Simulation summary

When Cu<sub>2</sub>SrO<sub>2</sub> (I4<sub>1</sub>/amd, No. 141) is calculated with PBE, the net moment is 0.00 μB per atom.
When Mo<sub>2</sub>Nb<sub>2</sub>InO<sub>6</sub> (P4/mbm, No. 127) is calculated with r2SCAN, the net moment is 0.00 μB per atom.
When TiH (P4/nmm) is calculated with r2SCAN, the net moment is 0.00 μB per atom.
We ran r2SCAN+D4 on GeTe<sub>2</sub> (Pc, No. 7) and found that its net moment is 0.00 μB per atom.